First-principles data

Ta<sub>2</sub>O<sub>5</sub> (Pbam, #55), neutral oxygen-site vacancy (site 3 of 3), 28-atom cell, O-rich
functional: SCAN
remark: doubtful: it includes the strain energy of another functional's geometry
defect formation enthalpy ΔH<sub>f</sub>: 6.48 eV

FeNiF<sub>4</sub> (Cmmm, #65), (010)-oriented surface, 6.7 Å film
functional: PBEsol
average nearest-neighbour interatomic distance: 2.008 angstrom
film thickness t from the outermost nuclear positions: 6.183 angstrom
minimum atomic pair distance r<sub>min</sub>: 1.979 angstrom